First-principles data

Rh (Fm-3m, cubic), [1-12]-oriented step edge on the (110) face, not reconstructed, height of one monolayer; r²SCAN+rVV10 on rescaled PBEsol geometries (remark: this method missed its lab check; not converged with the slab's thickness or the k-mesh; run without spin, though a magnetic state lies lower; sensitive to numerical error, as the lowest step costs so little); step energy ratio β/β_[1-10] (per unit length) 12.15